| Formula | Symmetry | System | Theory | Mean separation ⟨d⟩ between aluminum and its 8 closest neighbors [Å] |
|---|---|---|---|---|
| Fe$_{6}$AlGa | Pmmn | 2:2 superlattice | PBEsol | 2.453 |